DFT results

We ran AFQMC on cohesion (with the RPA's size correction) on As1 Li1 Mg1 (space group P4/nmm, tetragonal) and found that its auxiliary-field QMC cohesive energy E_coh is 2.80 eV atom⁻¹ and its relative correlation contribution to the cohesive energy is 42 %. When CALYO (CaYAlO4) (space group I4mm, tetragonal) is calculated with AFQMC on cohesion (with the RPA's size correction), the auxiliary-field QMC cohesive energy E_coh is 6.478 eV atom⁻¹ and the relative correlation contribution to the cohesive energy is 30 %. We ran AFQMC on cohesion (with the RPA's size correction) on Ca3 P1 Sb1 (space group Pm-3m, cubic) and found that its auxiliary-field QMC cohesive energy E_coh is 3.425 eV atom⁻¹ and its relative correlation contribution to the cohesive energy is 39 %. When scheelite-type CaMoO4 (space group I41/a) is calculated with AFQMC on cohesion (with the RPA's size correction), the auxiliary-field QMC cohesive energy E_coh is 5.879 eV atom⁻¹ and the relative correlation contribution to the cohesive energy is 49 %. We ran AFQMC on cohesion (with the RPA's size correction) on NaGe2N3 (space group Cmc21) and found that its auxiliary-field QMC cohesive energy E_coh is 4.30 eV atom⁻¹ and its relative correlation contribution to the cohesive energy is 49 %. We ran AFQMC on cohesion (with the RPA's size correction) on Ba1 Ca2 Sb2 (space group P-3m1, trigonal) and found that its auxiliary-field QMC cohesive energy E_coh is 3.441 eV atom⁻¹ and its relative correlation contribution to the cohesive energy is 37 %. We ran AFQMC on cohesion (with the RPA's size correction) on Ca2NI (space group P63/mmc) and found that its auxiliary-field QMC cohesive energy E_coh is 3.843 eV atom⁻¹ and its relative correlation contribution to the cohesive energy is 43 %. We ran AFQMC on cohesion (with the RPA's size correction) on rock-salt lead telluride and found that its auxiliary-field QMC cohesive energy E_coh is 3.265 eV atom⁻¹ and its relative correlation contribution to the cohesive energy is 60 %. As measured, PbTe (Fm-3m) has a cohesive energy of 465 kJ/mol, or 2.41 eV per atom (heats of formation). We ran AFQMC on cohesion (with the RPA's size correction) on Al1 O2 Tl1 (space group Fd-3m, cubic) and found that its auxiliary-field QMC cohesive energy E_coh is 5.14 eV atom⁻¹ and its relative correlation contribution to the cohesive energy is 35.5 %. When Ca2 In1 O6 Sb1 (space group R3, rhombohedral) is calculated with AFQMC on cohesion (with the RPA's size correction), the auxiliary-field QMC cohesive energy E_coh is 4.963 eV atom⁻¹ and the relative correlation contribution to the cohesive energy is 41 %. When Ba1 Cd2 Cl6 (space group P-31m, trigonal) is calculated with AFQMC on cohesion (with the RPA's size correction), the auxiliary-field QMC cohesive energy E_coh is 3.24 eV atom⁻¹ and the relative correlation contribution to the cohesive energy is 25.8 %. We ran AFQMC on cohesion (with the RPA's size correction) on ordered MgSe0.2S0.8 (space group I4/mmm, tetragonal) and found that its auxiliary-field QMC cohesive energy E_coh is 3.93 eV atom⁻¹ and its relative correlation contribution to the cohesive energy is 32 %. We ran AFQMC on cohesion (with the RPA's size correction) on silicon phosphide (SiP) (space group R3m, rhombohedral) and found that its auxiliary-field QMC cohesive energy E_coh is 4.31 eV atom⁻¹ and its relative correlation contribution to the cohesive energy is 45.7 %. When Cs2Ba2O3 (space group R-3m) is calculated with AFQMC on cohesion (with the RPA's size correction), the auxiliary-field QMC cohesive energy E_coh is 3.98 eV atom⁻¹ and the relative correlation contribution to the cohesive energy is 48 %. We ran AFQMC on cohesion (with the RPA's size correction) on Ga1 N1 O1 Zn1 (space group Pmc21, orthorhombic) and found that its auxiliary-field QMC cohesive energy E_coh is 4.114 eV atom⁻¹ and its relative correlation contribution to the cohesive energy is 45 %.